We ran BSE on r²SCAN on Si2PF11 in P3m1 and found that its linear dichroism of the P K edge is 1.905 Mb and its depth of the P K edge's first peak under the conduction band by the Bethe-Salpeter equation is 7.0 eV.